With BEEF-vdW on rev-vdW-DF2 geometries, we obtain for an ordered monolayer of the aminosilane C22H49NSi (O-H* + R-SiMe2(NMe2) → O-SiMe2R* + HNMe2, R = octadecyl) on hydroxylated wurtzite ZnO(0001), with 5.6 bridging OH per nm² (areal density 2.22 nm⁻², 2-molecule supercell) (remark: this kind of calculation missed its lab check; the polar slab has an unscreened field; such changes were mostly too negative) a change in work function on coating (the step in the vacuum level, with no band bending) of 0.63 eV.